| crystal | symmetry | system | theory | remark | result |
|---|---|---|---|---|---|
| Nb8Co4SnSb3 | No. 8 | -3.6% biaxial (100) strain at constant perpendicular cell length | r²SCAN+SOC | - | density of states within about 0.4 eV of the Fermi energy 0.810 states/eV per atom |
| Sc2MnPt9 | I4/mmm | I4/mmm order with 56% unlike pairs | PBEsol | - | density of states within about 0.4 eV of the Fermi energy 0.689 states/eV per atom; spin polarization near the Fermi level 16.39 %; highest spin moment of any atom 3.779 μB; energy per atom referenced to the P4/mmm atomic arrangement 2.028 meV per atom |
| CrAu6In | No. 123 | FM ordering | r2SCAN | - | density of states within about 0.4 eV of the Fermi energy 0.374 states/eV per atom; spin polarization near the Fermi level 6.21 %; highest spin moment of any atom 3.969 μB |
| Ba5SrLa2In8 | No. 139 | (100) biaxial strain, ε = +2% | HSE06 | - | density of states within about 0.4 eV of the Fermi energy 0.550 states/eV per atom; strain energy 6.312 meV per atom; mean in-plane stress σ∥ (positive = tensile) 1.328 GPa |
| FeBiO4 | No. 88 | under 1.5 GPa pressure | HSE06 | doubtful: the run may have ended in a false, metastable or unconverged electronic or spin state | density of states within about 0.4 eV of the Fermi energy 0.093 states/eV per atom; spin polarization near the Fermi level -44.07 %; highest spin moment of any atom 3.089 μB |
| GeSeS | No. 127 | - | mBEEF | - | density of states within about 0.4 eV of the Fermi energy 0.067 states/eV per atom |
| Hf3Ru2Ni | No. 139 | I4/mmm-ordered, unlike-pair fraction 56% | r2SCAN | - | density of states within about 0.4 eV of the Fermi energy 0.559 states/eV per atom; energy per atom referenced to the P4/mmm atomic arrangement 7.798 meV per atom |
| Zr8Co3Cu | No. 21 | (010) biaxial strain, ε = -0.5% | r2SCAN | - | density of states within about 0.4 eV of the Fermi energy 1.142 states/eV per atom; strain energy 0.255 meV per atom; mean in-plane stress σ∥ (positive = tensile) -0.416 GPa |
| BaSrPd2Rh4In8 | No. 10 | - | mBEEF | - | density of states within about 0.4 eV of the Fermi energy 0.499 states/eV per atom |
| Mn2Ga2Si | No. 164 | opposite spins on successive (11-20) layers | PBEsol | - | density of states within about 0.4 eV of the Fermi energy 0.866 states/eV per atom; highest spin moment of any atom 1.428 μB; total energy relative to the ferromagnetically initialized calculation 94.40 meV per Mn atom |
| BaLuP2O8 | No. 164 | under 2 GPa pressure | r2SCAN | - | density of states within about 0.4 eV of the Fermi energy 0.766 states/eV per atom |
| Au7In2Ga2 | No. 12 | (001) biaxial strain, ε = -1% | HSE06 | - | density of states within about 0.4 eV of the Fermi energy 0.252 states/eV per atom; strain energy 1.413 meV per atom; mean in-plane stress σ∥ (positive = tensile) -1.001 GPa |
| Mn2FeCo4Ni5 | No. 25 | (001) biaxial strain, ε = +3% | BEEF-vdW | - | density of states within about 0.4 eV of the Fermi energy 1.177 states/eV per atom; spin polarization near the Fermi level -10.54 %; highest spin moment of any atom 2.981 μB |
| C4N5Te3 | P-1 | - | optPBE-vdW | - | density of states within about 0.4 eV of the Fermi energy 0.208 states/eV per atom |
| Co3Ga2SnGe | No. 15 | FM ordering | HSE12s | - | density of states within about 0.4 eV of the Fermi energy 0.183 states/eV per atom; spin polarization near the Fermi level 30.86 %; highest spin moment of any atom 1.770 μB |
| Ni2P | No. 140 | - | r2SCAN | - | density of states within about 0.4 eV of the Fermi energy 0.569 states/eV per atom |
| In5GaN5As | No. 156 | - | r2SCAN | - | density of states within about 0.4 eV of the Fermi energy 0.093 states/eV per atom |
| CrRu2Ni9 | No. 123 | - | LDA | - | density of states within about 0.4 eV of the Fermi energy 1.769 states/eV per atom; spin polarization near the Fermi level 12.70 %; highest spin moment of any atom 2.178 μB |
| UTcC2 | No. 62 | sheared by +3% between the [001] and [100] axes | HSE12 | - | density of states within about 0.4 eV of the Fermi energy 0.553 states/eV per atom |
| Zr2Ti5C3N4 | No. 160 | (0001) biaxial strain, ε = +2.4% | SCAN | - | density of states within about 0.4 eV of the Fermi energy 0.319 states/eV per atom |
| BiO2 | No. 136 | rutile-type starting structure | rSCAN | - | density of states within about 0.4 eV of the Fermi energy 0.346 states/eV per atom |
| BaCa2CuSi2O8 | P-3m1 | - | PBEsol | - | density of states within about 0.4 eV of the Fermi energy 0.179 states/eV per atom; spin polarization near the Fermi level -96.10 %; highest spin moment of any atom 0.689 μB |
| Ti2Se3Te | No. 187 | uniaxial strain ∥ [0001]: -2.4% | v2-sregTM | - | density of states within about 0.4 eV of the Fermi energy 0.612 states/eV per atom |
| Hf4Zn2Cd5 | P2/m | on the lattice of Hf4Zn2In5 | HISS | - | density of states within about 0.4 eV of the Fermi energy 0.606 states/eV per atom |